crystal & symmetry & case & theory & result & experimental value \\
\hline
InGa$_{3}$AlSb$_{5}$ & R3m & - & PET-OMAD-S+D3(BJ) (machine-learned potential) & bulk modulus B$_{0}$ 52 GPa & - \\
CoCuAl3 & P3m1 & -2% biaxial strain in the (11-20) plane & CHGNet 0.3.0 (machine-learned potential) & atomic volume 13.9 Å3/atom & - \\
ScInAl$_{2}$N$_{4}$ & P3m1 & -2.25% biaxial strain in (11$\bar{2}$0), no Poisson relaxation & PBE & static dielectric constant 10.7 & - \\
trigonal Te & P3121 & - & PBE & lattice parameter c 5.959 Å; mass density 6.156 g/cm³ & a = 4.45, c = 5.92 Å (hexagonal), density = 6.232 g/cm³ (rhombohedral) \\
kochkarite (PbBi$_{4}$Te$_{7}$) & P$\bar{3}$m1 & +2.4% [11$\bar{2}$0] uniaxial strain & revPBE+D3 & calculated energy band gap 0.28 eV & unstrained PbBi4Te7 (P-3m1): band gap = 0.2 eV \\
HfWS$_{8}$ & P422 & - & RPBE & atomic volume 19.8 Å3/atom & - \\
SrAl$_{2}$HfO$_{6}$ & P4/mmm & - & r2SCAN & ΔH$_{f}$ -3.26 eV atom⁻¹ & - \\
GaSBr & Pmmn & -3.6% [010] uniaxial strain & PBE+D3(BJ) & atomic volume 22.9 Å3/atom & - \\
GaAl3O6 & Cm & -2% biaxial strain in the (100) plane & PET-MAD-S 1.6 (machine-learned potential) & strain energy per atom 7.993 meV per atom; average of the two in-plane principal stresses (tension taken as positive) -6.607 GPa & - \\
Mg2Cd2Zn3O7 & R3m & -2.4% biaxial strain in the (0001) plane & PBE & strain energy per atom 9.539 meV per atom; average of the two in-plane principal stresses (tension taken as positive) -4.697 GPa & - \\
cubic Laves phase Au$_{2}$Pb & - & - & PBE & unit cell dimension a 8.107 Å; mass density 14.98 g/cm³; average nearest-neighbor distance ⟨d$_{NN}$⟩ 3.031 Å & a = 7.926 Å (cubic) \\
Pb2ZrTiO6 & Amm2 & - & PBE+U & CBM effective mass 0.33 m_e & - \\